Computed values

[r2SCAN with spin–orbit coupling + Boltzmann transport with a constant mean free path] LaNi5P3 (Cmcm), r2SCAN structure, axes a < c < b (remark: the same calculation in r2SCAN missed its lab check): ordinary Hall effect (OHE) coefficient in a weak a-axis magnetic field at 295 K (negative for electrons) = 2.30 ×10⁻¹⁰ m³/C, low-field Hall coefficient R_0 for H ∥ b at T = 295 K = 0.210 ×10⁻¹⁰ m³/C, low-field ordinary R_H (295 K, H ∥ c) = 1.86 ×10⁻¹⁰ m³/C, orientationally averaged weak-field ordinary Hall coefficient at 295 K = 1.46 ×10⁻¹⁰ m³/C
[DD-r2SCAN] wurtzite gallium nitride (P6_3mc), Sb-on-N substitution (Sb_N), minimum-energy configuration at every charge state (remark: the spin is unsure; not checked against measurements): lowest principal value of the defect elastic dipole, q = +2, Fermi energy at the valence-band maximum (expansion positive) = 28.9 eV, intermediate principal value of the force dipole tensor (elastic dipole, positive for dilation of the crystal) in the +2 charge state, E_F at the valence band top = 28.9 eV, elastic dipole tensor, max. principal value (q = +2, E_F at VBM, > 0 for expansion) = 32.7 eV
[r2SCAN+rVV10] bare a-InGaZnO4 surface, Zr atom (bonded to 3 N and 5 C, and to O of the surface) of intact adsorbed ZrCp(NMe2)3, θ = 0.86 nm⁻² (remark: one small patch, and a learned potential made the glass; at best metastable, as a reacted form is lower): Zr-N bond length (min) = 2.09 Å, Zr-N bond length (max) = 2.38 Å, Zr-C bond length (min) = 2.51 Å, Zr-C bond length (max) = 2.57 Å, r(Zr_ads–O_surf) = 2.12 Å, vertical offset Δz from the highest non-H atom of the pre-adsorption surface = 1.3 Å
[r2SCAN+rVV10] free-standing (101) slab of tetragonal (P42/nmc) HfO2 with 5 cation layers, 3.6 × 3.6 × 5.2 Å cell setting, +3% equibiaxial strain, adsorbate-free, no symmetry breaking allowed (remark: not checked against measurements; keeps its phase only while its symmetry is held): mean effective coordination number CN_eff for cation plane 1 from the top surface and its counterpart from the bottom surface = 5.4, mean effective coordination number CN_eff for cation plane 2 from the top surface and its counterpart from the bottom surface = 6.4, mean effective coordination number CN_eff for cation plane 3 from the top surface and its counterpart from the bottom surface = 6.4
[transition-state theory with Eckart tunneling on ωB97M-V//ωB97X-D3(BJ)] gas-phase reaction WCl5 + HOSiH2OSiH2OH → W(OSiH2OSiH2OH)Cl4 + HCl, path: proton relay through the neighboring OH; second reactant: a molecular model of a pair of neighbouring silanols; surface modeled: silica (remark: not checked against measurements; the direct proton transfer may be lower; overstated, as the saddle lies below the reactants; strong spin-orbit coupling is left out): base-10 logarithm of the high-pressure-limit probability of reaction per collision at 100 °C = -1.9, base-10 logarithm of the high-pressure-limit probability of reaction per collision at 200 °C = -3.0, base-10 logarithm of the high-pressure-limit probability of reaction per collision at 300 °C = -3.8, base-10 logarithm of the high-pressure-limit probability of reaction per collision at 400 °C = -4.3
[B2GP-PLYP-D3(BJ)//ωB97X-D3(BJ)] gaseous Fe(chd)(CO)2, name: dicarbonyl(1,3-cyclohexadiene)iron (remark: not checked against measurements; the double hybrid and the other functionals disagree; a ground state's spin is unsure; spin-contaminated): vertical ionization potential = 8.16 eV, EA_adiab = 0.86 eV
[optB88-vdW on rev-vdW-DF2 geometries] bare (110)-oriented tungsten surface, ordered monolayer of the thiol C10H5F17S (R-SH → RS* + ½ H2, R = 1H,1H,2H,2H-perfluorodecyl), surface density 3.54 molecules per nm², 1 in each cell (remark: not checked against measurements; noisy by about 0.05 eV): bare-substrate work function = 5.06 eV
[harmonic transition-state theory on RPBE//rev-vdW-DF2] the reaction CCHNC* → CHC* + CN* on Co/Si-terminated CoSi(100): log10 of the rate constant of the forward reaction in s⁻¹ at 200 °C = 4.4, log10 of the rate constant of the forward reaction in s⁻¹ at 300 °C = 6.1, log10 of the rate constant of the forward reaction in s⁻¹ at 400 °C = 7.2, base-10 logarithm of the per-site reverse rate constant in s⁻¹ at 300 °C and unit coverages = 5.7
[HISS] alpha-aluminum oxide (R-3c), S-on-O substitution (S_O), overall spin moment 1 μB when the defect charge is +3, 0 μB when it is +2, metastable arrangement when it is +3 (remark: one charge is never the lowest (negative U); this method missed its lab check): (+3/+2) charge transition level above the VBM = 0.92 eV, (+3/+2) charge transition level below the CBM = 8.52 eV
[r2SCAN on r2SCAN+rVV10 geometries] Mo(110) surface with a 1/2 ML (2×1) oxygen overlayer in threefold sites, surface O atom (bonded to 3 Mo, and to Si of the adsorbate; 0.3 Å above the adsorbate-free surface's top heavy atom) beside the adsorbed product of the step SiMe3(NMe2) → SiMe3* + NMe2*, θ = 0.89 nm⁻² (remark: the product may have lower forms): net Bader charge of the oxygen atom in the ground state = -1.43 e, Bader atomic charge q(O) in the core-hole final state, hole charge counted = -0.92 e
[ωB97M-V//ωB97X-D3(BJ)] the gas-phase dissociation AgCl(PMe3) → AgCl + PMe3 (remark: not checked against measurements): ΔE_diss(0 K) = 1.76 eV
[harmonic transition-state theory on RPBE//rev-vdW-DF2] the reaction CNH* → CN* + H* on Ru(0001): log10 of the rate constant of the forward reaction in s⁻¹ at 200 °C = 5.5, log10 of the rate constant of the forward reaction in s⁻¹ at 300 °C = 6.9, log10 of the rate constant of the forward reaction in s⁻¹ at 400 °C = 7.9, base-10 logarithm of the per-site reverse rate constant in s⁻¹ at 300 °C and unit coverages = 4.3
[DFT (PBEsol)] La- and Mo-codoped o-HfO2 (Pca2₁), La at 6.25% and Mo at 3.12% of the cation sublattice, zero stress, single Hf29La2MoO64 SQS, homogeneous polarization switching via the tetragonal phase (remark: not checked against measurements): polarisation switching barrier = 45.5 meV per formula unit, ΔE(reversed − initial), same dopant site occupancy = -10.8 meV per formula unit, P_s = ΔP/2 along the c axis = 51.5 μC/cm2
[PBEsol + Landauer transport] the Σ5 (740)/(810)[001] asymmetric tilt grain boundary in fcc Cu (remark: the same calculation in r2SCAN missed its lab check): specific resistance = 0.195 fΩ m², mean probability of electron backscattering into the (740) grain for incidence from that grain = 19.6 %, mean probability of electron backscattering into the (810) grain for incidence from that grain = 16.8 %, Landauer–Büttiker conductance per unit area = 0.9341 ×10¹⁵ S/m²
[rev-vdW-DF2] the reaction Ta(NH)F5* → TaF5* + NH* on N-terminated ε-TaN(10-11) (remark: this method missed its lab check; the barrier may be far too high, as the path may not begin at the reactant's lowest pose): intrinsic activation energy of the surface step, from the adsorbed reactant = 0.67 eV
[ωB97M-V//ωB97X-D3(BJ)] electron ionization of gaseous Si(SiCl3)Cl with neutral loss of SiCl to leave SiCl3⁺ and 2 free electrons (remark: not checked against measurements): thermodynamic threshold energy at 0 K = 10.36 eV
[DFT (r2SCAN)] amorphous In-Ga-Zn oxide (In:Ga:Zn = 1:1:2), O atom (bonded to 2 Ga and 2 Zn; to 1 In, 1 Ga and 1 Zn without the defect; 1.94 Å from the defect) at an O vacancy (charge +2; the missing O was bonded to 2 Ga and 1 Zn; nearest metals Zn at 1.9 Å, Ga at 2.2 Å, Zn at 2.5 Å, Zn at 2.6 Å and Ga at 2.9 Å) (remark: not checked against measurements; a learned potential made the glass; includes a lasting rearrangement of the glass; without the cell's charged background, about 0.2 eV higher per unit of positive charge; with the core hole its sign may differ): initial-state O 1s binding energy relative to the average for oxygen in the defect-free film = 0.41 eV, O 1s binding energy shift in the initial-state approximation, relative to the same atom without the defect = 0.31 eV
[HSE06 on r2SCAN geometries] SiC (silicon carbide) (P6_3mc), (0001) I2 intrinsic stacking fault, with a periodicity of 50 Å: calculated decrease in band gap = 0.324 eV, valence band edge shift with respect to the perfect crystal = 0.040 eV, conduction band minimum relative to that of the pristine bulk = -0.284 eV, calculated E_g without the fault = 3.160 eV
[r2SCAN with spin–orbit coupling + Boltzmann transport with a constant mean free path] CrB-type molybdenum monoboride, r²SCAN geometry, c < a < b setting (remark: the same calculation in r2SCAN missed its lab check): ordinary Hall effect (OHE) coefficient in a weak a-axis magnetic field at 295 K (negative for electrons) = -0.649 ×10⁻¹⁰ m³/C, low-field Hall coefficient R_0 for H ∥ b at T = 295 K = -0.656 ×10⁻¹⁰ m³/C, low-field ordinary R_H (295 K, H ∥ c) = -1.26 ×10⁻¹⁰ m³/C, orientationally averaged weak-field ordinary Hall coefficient at 295 K = -0.856 ×10⁻¹⁰ m³/C
[r2SCAN+rVV10] clean w-ZnO(10-10), etch step CHF3(g) → CHF2 (on 1 O) + F (on 2 Zn) (CHF3 breaking its C-F bond), lateral cell size: 1.34 nm² (remark: charges from the smooth valence density): Bader charge Q_B (reacting Zn, TS) = 1.31 e, Bader charge Q_B (reacting O, TS) = -1.13 e, Bader charge Q_B (reacting C, TS) = 1.60 e, Bader charge Q_B (reacting F, TS) = -0.71 e
[PBE0-D3(BJ)//ωB97X-D3(BJ)] gas-phase dissociative ionization e⁻ + Cu(CNMe) → Cu⁺ + CNMe + 2 e⁻, CNMe: methyl isocyanide (remark: not checked against measurements): thermodynamic threshold energy at 0 K = 8.74 eV
[rev-vdW-DF2] SiHMe3 adsorbed on bare RuAl(110), coverage 1.00 per nm², reacted: split into SiC2H6 (on Ru), H (on Ru) and CH3 (on Ru), 1 Si-H and 1 Si-C bonds opened (remark: the same calculation in r2SCAN+rVV10 missed its lab check; other products may be lower): reaction energy for chemisorption from the gas, with reaction at the surface (negative = exothermic) = -2.22 eV
[rev-vdW-DF2] reaction Ti(N(CH3)2)(NH3)* → Ti(HN(CH3)2)(NH2)* on N/Ti-terminated TiN(100): N–H distance in the transition state, breaking bond = 1.30 Å, length of the forming N-H bond in the transition state = 1.34 Å, absolute value of the transition-state imaginary frequency, frozen slab = 1307 cm-1, net Bader charge of the adsorbate at the transition state = 0.51 e, ZPE correction to E_a,fwd = -0.16 eV
[DFT (LDA)] sphalerite-structure GaN:In (50 at.% of cations), zero stress, one Ga24In24N48 special quasirandom structure (SQS) (remark: not checked against measurements): lattice parameter a = 4.695 Å